Computed values

EAM (force field) gives Cu2Ag3Co (P4mm) an average volume per atom of 15 A^3/atom.
PET-MAD-S 1.6 (machine-learned potential) predicts that GeSi2O6 (C2) (-1% strain applied along the [100] axis) has an average volume per atom of 13 A^3/atom.